Computed values

Task: estimate the r²SCAN-D4//ωB97X-D3(BJ) result for the O⁻ + TaF2⁺ ion-pair channel of gas-phase TaOF2 under electron impact (remark: not checked against measurements).
Answer: 0 K thermochemical limit for the reaction 14.67 eV

Q: What does r²SCAN-D4//ωB97X-D3(BJ) give for the gas-phase dissociative electron attachment e⁻ + MoO2Cl(OH) → MoO2(OH) + Cl⁻ (remark: not checked against measurements)?
A: The 0 K thermochemical limit for the reaction is 0.87 eV.

Q: What does ωB97M-V//ωB97X-D3(BJ) give for the gas-phase dissociative ionization e⁻ + HtBu-amd → tBu-amd⁺ (rearranged) + H + 2 e⁻ (parent molecule: N,N'-di-tert-butylacetamidine)?
A: The 0 K thermochemical limit for the reaction is 9.33 eV.

Task: estimate the ωB97M-V//ωB97X-D3(BJ) result for the gas-phase dissociative electron attachment e⁻ + TaCl3(NH2) → TaCl2(NH2)⁻ + Cl (remark: not checked against measurements; a ground state's spin is unsure).
Answer: 0 K thermochemical limit for the reaction 3.58 eV

Task: estimate the PBE0-D3(BJ)//ωB97X-D3(BJ) result for the gas-phase dissociative electron attachment e⁻ + SiH3(NsBu2) → SiH3⁻ + NsBu2 (remark: not checked against measurements).
Answer: 0 K thermochemical limit for the reaction 2.19 eV

Q: What does r²SCAN-D4//ωB97X-D3(BJ) give for the electron-induced cleavage of a free Ir(CO)2(NO) molecule into neutral Ir(CO)2, the NO⁺ fragment ion and 2 outgoing electrons (remark: not checked against measurements)?
A: The 0 K thermochemical limit for the reaction is 12.18 eV.

Task: estimate the ωB97M-V//ωB97X-D3(BJ) result for the gas-phase ion-pair formation e⁻ + Hf(NMe2)(OMe) → Hf(OMe)⁺ + NMe2⁻ + e⁻ (remark: not checked against measurements).
Answer: 0 K thermochemical limit for the reaction 9.45 eV

Q: What does ωB97M-V//ωB97X-D3(BJ) give for the gas-phase dissociative electron attachment e⁻ + GaCl2(OPh) → GaCl2 + OPh⁻ (remark: not checked against measurements)?
A: The 0 K thermochemical limit for the reaction is 0.68 eV.